R-3m CaGa2As2(11-20) on Pnnm In4Te3(010); r²SCAN+rVV10; work of interfacial separation 0.51 J/m²; shortest interatomic distance across the interface 2.67 Å; interface dipole Δ -0.45 eV
InAs (110)/cubic CdSe (110) interface, lattice match 2; r²SCAN+rVV10; work of separation (WoS) 0.48 J/m²; shortest interatomic distance across the interface 2.46 Å; interface dipole Δ -0.15 eV
WC (11-20)/Ca2Sn (100) interface; r²SCAN+rVV10 (remark: this method failed a lab check: work of separation); work of interfacial separation 2.25 J/m²
interface between amorphous Zr0.7Ta0.3O2.15 and GaN; r²SCAN with hybrid band edges (remark: a learned potential made the glass; this method failed a lab check: barrier for electrons); electron barrier height 1.433 eV
TiRu (110)/CuAlTe2 (110) interface; r²SCAN+rVV10 (remark: this method failed a lab check: work of separation); work of interfacial separation 2.12 J/m²
HfRh contact to ZnO (0001); r²SCAN with HSE06 band edges (remark: this method failed its lab check); φ_Bn -0.97 eV; φ_Bp 3.47 eV
CuZn (110)–B-type pentoxide-structured Ta2O5 (100) interface; r²SCAN+rVV10 (remark: this method failed a lab check: a work of adhesion's change between two substrates); work of separation (WoS) 0.71 J/m²; work of adhesion (limited to the metal's work of cohesion) 0.71 J/m²; angle of contact 124 degrees
TaAl3 on BP(110); r2SCAN meta-GGA; interfacial energy 1.90 J/m²
Ir(111) on HfO2(210) (polar orthorhombic hafnia structure); r²SCAN+rVV10; metal–substrate distance 2.01 Å
HfGeTe4 (010)/CsO (011) interface; r²SCAN+rVV10; work of interfacial separation 0.26 J/m²; shortest interatomic distance across the interface 3.65 Å; interface dipole Δ 2.63 eV
Cu contact to GaN (000-1); r2SCAN meta-GGA; interfacial energy 1.87 J/m²
Tl (0001)–FeSi-structured RhSi (001) interface; r²SCAN+rVV10; work of separation (WoS) 1.39 J/m²; work of adhesion (limited to the metal's work of cohesion) 0.94 J/m²; angle of contact 0 degrees; metal–substrate distance 2.31 Å
amorphous La0.6Zr0.4O1.7 on GaN; r2SCAN meta-GGA (remark: a learned potential made the glass); gate insulator density ρ_ins 5.717 g/cm3; electronic dielectric constant of the gate insulator 4.247
P4/nmm NdOCl(001) on F-43m ZnTe(100); r²SCAN+rVV10 with HSE06 band edges (remark: 4f levels left out); valence-band offset (NdOCl minus ZnTe) -3.11 eV; conduction-band offset (NdOCl minus ZnTe) 0.79 eV
Co (10-10)/ML GeS; r²SCAN+rVV10 with HSE06 band edges (remark: the sheet didn't stay whole; this method failed a lab check: a barrier's change between two contacts, against spectra); φ_Bn 0.795 eV; φ_Bp 1.605 eV
interface between amorphous Al0.8Be0.2O1.4 and GaN; r²SCAN with hybrid band edges (remark: a learned potential made the glass); hole barrier height 1.365 eV
GaAs1−xSbx (x = 0.875)/InAs, strained to InAs (110); HSE06+SOC; conduction-band offset (InAs minus GaAs0.125Sb0.875) -0.733 eV; valence-band offset (GaAs0.125Sb0.875 minus InAs) 0.574 eV; calculated E_g(GaAs0.125Sb0.875) 0.459 eV; calculated E_g(InAs) 0.300 eV
ZnTe (110) with a La2SiO5 (010) overlayer; r²SCAN+rVV10 with HSE06 band edges; valence-band offset (La2SiO5 minus ZnTe) -2.11 eV; conduction-band offset (La2SiO5 minus ZnTe) 2.10 eV
W3Rh electrode on amorphous HfO2; r2SCAN meta-GGA (remark: a learned potential made the glass); work function Φ of the detached electrode 4.299 eV; work of adhesion W_ad for rigid separation 2.507 J/m²
P6/mmm SrPd5(10-10) on Im-3m W(110); r²SCAN+rVV10; work of interfacial separation 4.54 J/m²; shortest interatomic distance across the interface 2.55 Å; work function difference (SrPd5 minus W) 0.39 eV
Co2FeAl (110)/Bi2In4S9 (001) interface; r²SCAN+rVV10 (remark: this method failed a lab check: work of separation); work of interfacial separation 2.05 J/m²
Na (100)/TmIn3 (100) interface; r²SCAN+rVV10; work of interfacial separation 1.05 J/m²; shortest interatomic distance across the interface 3.22 Å; work function difference (Na minus TmIn3) -1.61 eV
ZrNi3 (0001)/Y2Si2O7 (010) interface; r²SCAN+rVV10 (remark: this method failed a lab check: work of separation); work of interfacial separation 1.46 J/m²
LaPd3 contact to ZnO (000-1); r2SCAN meta-GGA; interfacial energy -0.08 J/m²
monolayer MoSe2 on Zr(10-10); r²SCAN+rVV10 with HSE06 band edges (remark: the sheet didn't stay whole; this method failed a lab check: a barrier's change between two contacts, against spectra); φ_Bn 0.835 eV; φ_Bp 0.97 eV
CrSi3 electrode on amorphous ZrO2; r2SCAN meta-GGA (remark: a learned potential made the glass; this method failed a lab check: effective work function on HfO₂); gate electrode EWF 3.848 eV
SiGe (110) with a MgAs4 (100) overlayer; r²SCAN+rVV10 with HSE06 band edges; valence-band offset (MgAs4 minus SiGe) -0.61 eV; conduction-band offset (MgAs4 minus SiGe) -0.21 eV
GaSb (100) with a CuAlTe2 (001) overlayer, lattice match 2; r²SCAN+rVV10 with dielectric-dependent hybrid r²SCAN band edges (remark: not checked against measurements); valence-band offset (CuAlTe2 minus GaSb) -0.35 eV; conduction-band offset (CuAlTe2 minus GaSb) 1.32 eV
Hf2Te (001)/AuI (001) interface; r²SCAN+rVV10 (remark: this method failed a lab check: work of separation); work of interfacial separation 0.48 J/m²
Nb3V electrode on amorphous Al2O3; r2SCAN meta-GGA (remark: a learned potential made the glass); work function Φ of the detached electrode 3.868 eV; work of adhesion W_ad for rigid separation 2.974 J/m²
film of Cr5B3 (001) on SnO (001); r²SCAN+rVV10 with HSE06 band edges (remark: this method failed a lab check: a barrier's change between two metals on one substrate); φ_Bn 0.27 eV; φ_Bp -0.03 eV
Fm-3m YN(100) on P63/mmc InGaO3(10-12); r²SCAN+rVV10; work of interfacial separation 1.71 J/m²; shortest interatomic distance across the interface 2.19 Å; interface dipole Δ -2.63 eV